DFT results

tetragonal scheelite BiO₄V, ε_[001] = +1%, uniaxial; HSE06; computed E_g (direct): 3.391 eV
ordered Ga₀.₇₅Al₀.₂₅Sb in No. 38, +2.4% strain along [001], no Poisson relaxation; HSE06; computed E_g (direct): 0.680 eV; E(ε) − E(0): 4.466 meV/atom; tension-positive uniaxial stress: 2.032 GPa